Calculated properties

ordered Ga0.5Al0.5Sb in P-4m2, H on the Sb site, an ordered alloy by r2SCAN+rVV10 => Bader charge of the H atom (defect charge +2) -0.80 e, Bader charge of the H atom (defect charge 0) -0.83 e, Bader charge of the H atom (defect charge -2) -0.70 e